DFT results

crystal, system, functional, remark, ²⁹Si A-tensor principal component of least magnitude [MHz], ²⁹Si A-tensor principal component of second-largest magnitude [MHz], ²⁹Si HF tensor principal value A_ii (largest in magnitude) [MHz]
diamond cubic Si, "H-Pd pair (H_i–Pd_Si), charge 0, spin 1/2, about C1 symmetry, nucleus: Si with 4 Si at 2.35 to 2.36 Å, 3.83 Å from the atom with the most spin", HSE06, the isotropic part lacks core polarization, -15.6, -16.1, -27.3